Calculated properties

| Formula | Symmetry | Method | Bulk modulus [GPa] |
|---|---|---|---|
| CaAg<sub>4</sub>Zn<sub>2</sub> | I4/mmm, no. 139 | GGA-PBEsol | 85 |
| InGaS<sub>2</sub>Se | Cm, no. 8 | GGA-PBEsol | 29 |
| Ta<sub>4</sub>Ru<sub>2</sub>NiPdSn<sub>4</sub> | I-4, no. 82 | HSE06 | 177 |
| Hg2SSe | I-42d | PET-OMAD-S (machine-learned potential) | 54 |
| Sc<sub>6</sub>Sn<sub>2</sub>N | Fm-3m, no. 225 | MACE-MPA-0 (machine-learned potential) | 83 |
| CePd2Al3In5 | Cm | PET-OMat-S (machine-learned potential) | 68 |
| Sc<sub>6</sub>GeTe<sub>2</sub>S<sub>3</sub> | C2, no. 5 | r²SCAN | 81 |
| Zr2SeS | Pc | SevenNet-0+D3(BJ) (machine-learned potential) | 142 |
| HfRuSi | Pnma | GGA-PBEsol | 206 |
| AgCuTl<sub>2</sub>Cl<sub>6</sub> | I4/mmm, no. 139 | GGA-PBEsol | 33 |
| W<sub>4</sub>Re<sub>3</sub>MoSn<sub>4</sub> | Amm2, no. 38 | SevenNet-l3i5 (machine-learned potential) | 154 |
| InTeS | P2<sub>1</sub>/c, no. 14 | GGA-PBEsol | 37 |
| Sc<sub>8</sub>C<sub>2</sub>BiPb<sub>3</sub> | Amm2, no. 38 | PET-OMat-S (machine-learned potential) | 72 |
| BaAuNiSn<sub>2</sub> | P4/nmm, no. 129 | GGA-PBEsol | 76 |
| Sr<sub>2</sub>Au<sub>3</sub> | Cmcm, no. 63 | PET-OMAD-S (machine-learned potential) | 48 |
| Lu<sub>2</sub>S<sub>2</sub>Te | Immm, no. 71 | r²SCAN | 54 |
| BaSrBiAt | R3m | PET-MAD-S 1.6 (machine-learned potential) | 21 |
| La<sub>4</sub>Ru<sub>4</sub>SnGeSi<sub>2</sub> | I4mm, no. 107 | MACE-MPA-0 (machine-learned potential) | 55 |
| URe<sub>3</sub>O<sub>12</sub> | Im-3m, no. 229 | GGA-PBEsol | 216 |
| In6PSb5 | C2 | GGA-PBEsol | 46 |
| Ag<sub>2</sub>Cu<sub>3</sub> | R-3m, no. 166 | PET-OMat-S (machine-learned potential) | 114 |
| Ta<sub>5</sub>VRhNi | Pmm2, no. 25 | r²SCAN | 223 |
| Sr3Al2As4 | C2/m | PET-OMat-S (machine-learned potential) | 36 |
| LaIrPd | Imma, no. 74 | HSE06 | 148 |